DFT results

PET-MAD-S 1.6 (machine-learned potential) run on Na4AgF4Br [Cm] (remark: doubtful: the cell and its end members may not have kept one structure) finished: energy relative to the composition-weighted average of Ag5F4Br and Na5F4Br in their I4/m forms = 6.443 meV atom⁻¹